We ran N12-SX on the (11-20) surface of ScInAl [P-6m2] (11.6 Å film) and found that its work function is 4.11 eV.

We ran r2SCAN meta-GGA on the (100) surface of SrCuRhSb2 [P4/nmm] (6.8 Å film) and found that its work function is 3.91 eV.

When the (10-10) surface plane of CaCu2Al [P63/mmc] (3.6 Å film) is calculated with HSE06 hybrid DFT, the work function is 3.10 eV.

We ran GGA-PBEsol on the (0 0 1) surface plane of HfFe4Ge6 [I-42m] (8.6 Å film) and found that its work function is 5.02 eV.

When a (110)-oriented film of Mg4ZnGa (about 12 Å thick, with Si for the outermost Ga) is calculated with r2SCAN-L (remark: doubtful), the work function is 3.81 eV.

When the (110) surface of Y4ScAg5 [P4/mmm] (7.4 Å film) is calculated with GGA-PBEsol, the work function is 3.35 eV.

When the (001) surface of Ti2MoGe6 [C222] (6.7 Å film) is calculated with HSE06 hybrid DFT, the work function is 4.12 eV.

When a (110)-oriented film of SrCaAuAg (about 8 Å thick, with Cu for the outermost Ag) is calculated with GGA-PBEsol, the work function is 2.69 eV.

When a (10-10)-oriented film of Sc3Pt2 (about 12 Å thick, with Ni for the outermost Pt) is calculated with r2SCAN meta-GGA, the work function is 3.64 eV.

When the (1 1 0) surface plane of HfCrRuAl [F-43m] (6.6 Å film) is calculated with r2SCAN meta-GGA, the work function is 4.36 eV.

We ran r2SCAN meta-GGA on the (110) surface of Zr5C2N3 [I4/mmm] (4.6 Å film) and found that its work function is 2.42 eV.

We ran optB88-vdW on the (11-20) surface of delta-Pd2Al3 [P-3m1] (4.2 Å film) and found that its work function is 4.64 eV.

When a (100)-oriented film of SrIr2Si2 (about 8 Å thick (on the ordered crystal's own axes), with Co for the outermost Ir) is calculated with GGA-PBEsol, the work function is 3.73 eV.

When the (110) surface of Cs2NbBr2I4 [C2/m] (13.6 Å film) is calculated with r2SCAN meta-GGA, the work function is 3.81 eV.

We ran r2SCAN meta-GGA on the (100) surface of Ti5Pd [Cmmm] (4.4 Å film) and found that its work function is 4.04 eV.

We ran r2SCAN meta-GGA on the (1 0 0) surface plane of ZrCoPt2 [I4/mmm] (5.8 Å film) and found that its work function is 4.41 eV.

When a (001)-oriented film of Ta10Nb (about 7 Å thick ({510} on the underlying cubic axes), with W for the outermost Ta) is calculated with r2SCAN meta-GGA, the work function is 3.91 eV.

When a (110)-oriented film of IrNiCuAl (about 8 Å thick, with Pt for the outermost Al) is calculated with optB86b-vdW, the work function is 5.41 eV.

We ran GGA-PBEsol on a (110)-oriented film of YNiCu (about 9 Å thick (on the ordered crystal's own axes)) and found that its work function is 3.23 eV.

When the (1 1 0) surface plane of Co3Zn [P4/mmm] (3.6 Å film) is calculated with GGA-PBEsol, the work function is 4.59 eV.

When an atomically thin sheet of ScHf3Te8 [C2/m] (1 layer) is calculated with r2SCAN-L (remark: doubtful), the work function is 5.44 eV.

When the (0 0 1) surface plane of MnPt3Cu [Cmcm] (7.7 Å film) is calculated with r2SCAN meta-GGA (remark: not the ground state), the work function is 4.95 eV.

When a (110)-oriented film of MnPtCuAl (about 11 Å thick, with Ga for the outermost Al) is calculated with r2SCAN meta-GGA, the work function is 4.58 eV.

We ran vdW-DF-cx on the (11-20) surface plane of MoCoNi [P3m1] (6.5 Å film) and found that its work function is 4.38 eV.

When the (0 1 0) surface plane of Ag2Al [P21/m] (8.9 Å film) is calculated with r2SCAN+SOC, the work function is 4.20 eV.

We ran r2SCAN+rVV10 on the (100) surface of Sc2Ni2Si [Immm] (7.8 Å film) and found that its work function is 4.04 eV.

We ran DFT-LDA on the (1 0 0) surface plane of CaCo2BP [I4mm] (3.6 Å film) and found that its work function is 3.46 eV.

When a (100)-oriented film of LaCoNiAs2 (about 8 Å thick, with Nd for the outermost La) is calculated with GGA-PBEsol, the work function is 4.08 eV.

When the (1 0 0) surface plane of Co4Ni [C2/m] (3.5 Å film) is calculated with GGA-PBEsol, the work function is 4.64 eV.

When the (0 0 1) surface plane of CrRu3 [Pmmn] (13.8 Å film) is calculated with r2SCAN+rVV10, the work function is 4.77 eV.

When the (11-20) surface plane of V2CoNi2Si4 [P3m1] (7.5 Å film) is calculated with r2SCAN meta-GGA, the work function is 4.43 eV.

When a (10-11)-oriented film of Ta6Al7 (about 13 Å thick, with Si for the outermost Al) is calculated with HSE06 hybrid DFT, the work function is 3.92 eV.